Calculated properties

Task: estimate the DFT-PBEsol result for AuNi2VS4 in P-42m.
Answer: net magnetic moment μ 0.17 μB/atom

Task: estimate the DFT (r2SCAN) result for Cu2HgSnSe2S2 in Fmm2.
Answer: d_max from Cu to its first coordination shell 2.434 Å